Computed values

The (010) surface of Zn3Se2Te in Cc (6.1 Å film) was studied in r2SCAN+D4, where its electron affinity equals 3.50 eV.
A neutral potassium monovacancy (6-fold site) in K2AuAsS4 in P21/m, No. 11 (relative to the pure elements, supercell of 32 atoms) was studied in DFT-PBEsol, where its formation energy equals 3.38 eV.